Computed values

We ran MACE-MPA-0 (machine-learned potential) on a neutral Si vacancy (4-fold site) in La2Pt4InSi3 [P-4m2] (30-atom cell, from the pure elements) and found that its E_form is 1.18 eV.
When a neutral O interstitial in Ti6In2N [P-3m1] (27-atom cell, from the pure elements) is calculated with DFT-HSE06 (remark: doubtful: it includes the strain energy of another functional's geometry), the E_form is -3.56 eV.
When a neutral Hf monovacancy in Hf₂Nb₂VC₅ [R-3m, No. 166] (40-atom supercell, referenced to the pure elements) is calculated with DFT-r2SCAN, the E_form is 7.77 eV.
When a neutral Ba monovacancy in Ba₂Mg₁₇ [R-3m, No. 166] (Ba-rich environment, 38 atoms per supercell) is calculated with mBEEF (remark: doubtful: it includes the strain energy of another functional's geometry), the E_form is 2.79 eV.
We ran WC on a neutral Cd monovacancy (site 3 of 3) in Cd₃Zn₃S₄Te₂ [Cm, No. 8] (36-atom supercell, referenced to the pure elements) (remark: doubtful: it includes the strain energy of another functional's geometry) and found that its E_form is 2.94 eV.
When a neutral Li monovacancy in LiFeO₃ [R-3, No. 148] (40-atom supercell, referenced to the pure elements) is calculated with DFT-HSE06 (remark: doubtful: it includes the strain energy of another functional's geometry), the E_form is 6.09 eV.
We ran rMS-RPBEl on a neutral Cu-on-Ag antisite defect in W₂Ag₂CuAl₃ [P4mm, No. 99] (32-atom supercell, referenced to the pure elements) (remark: doubtful: it includes the strain energy of another functional's geometry) and found that its E_form is -0.41 eV.
We ran DFT-PBEsol on a neutral Ga monovacancy (site 2 of 5) in Ga₅AlP₂As₄ [P3m1, No. 156] (36-atom supercell, referenced to the pure elements) (remark: doubtful) and found that its E_form is 3.95 eV.
When a neutral Mg vacancy (next to 2 Cu, 1 Ir, 5 La and 4 Mg) in Mg4La2IrCu [Amm2] (24-atom cell, from the pure elements) is calculated with BLYP (remark: doubtful: it includes the strain energy of another functional's geometry), the E_form is 1.29 eV.
When a neutral Al-on-P antisite defect (site 3 of 3) in Ga₅AlP₃Sb₃ [Pmm2, No. 25] (24-atom supercell, referenced to the pure elements) is calculated with r2SCAN+D4 (remark: doubtful: it includes the strain energy of another functional's geometry), the E_form is 3.17 eV.
We ran DFT (LDA) on a neutral In-on-P antisite (site 1 of 2) in In3PSb2 [P3m1] (36-atom cell, from the pure elements) (remark: doubtful: it includes the strain energy of another functional's geometry) and found that its E_form is 1.20 eV.
We ran DFT (LDA) on a neutral Co-on-Pt antisite in CoPtNi2Al4 [I4/mmm] (32-atom cell, from the pure elements) (remark: doubtful: it includes the strain energy of another functional's geometry) and found that its E_form is 0.66 eV.